Computed values

1. the reaction CH2C(C)C* → CH2CC* + C* on Ru(0001): r2SCAN+rVV10//rev-vdW-DF2 (remark: the same calculation in rev-vdW-DF2 missed its lab check) forward activation barrier from the adsorbed reactant 0.55 eV